PBEsol run on ErFe2Si2 (erbium iron silicide) (I4/mmm, #139) finished: lattice constant a = 3.888 Å, lattice constant c = 9.488 Å, density = 7.758 g/cm³, mean distance to the nearest neighbour = 2.400 Å, shortest distance between two atoms = 2.245 Å; vs experiment: a = 3.889, c = 9.899 Å (ThCr2Si2 type)
PBEsol run on Mg2HgS3 (magnesium mercury sulfide) (Fdd2, #43) finished: calculated band gap = 1.7 eV
PBE0 run on CoTeO3 (Pnma) (remark: not the ground state) finished: magnetic moment = 0.6 μB per atom
vdW-DF2 run on Cu2GeO3 (Cc, #9), (010) surface, 5.3 Å film finished: ionization energy = 6.2 eV